Formula; Case; Method; Remark; Bader atomic charge q(Hf) in the electronic ground state [e]; Bader charge of Hf with the core hole (hole charge included) [e]
amorphous HfO2 with 6.7 OH per nm²; "surface Hf atom (bonded to 6 O, and to Cl of the adsorbate; 3.3 Å below the adsorbate-free surface's top heavy atom) beside intact adsorbed GaCl3, coverage 0.84 per nm²"; r2SCAN on r2SCAN+rVV10 geometries; "one small patch, and a learned potential made the glass; a bond of the surface opens"; 2.60; 2.73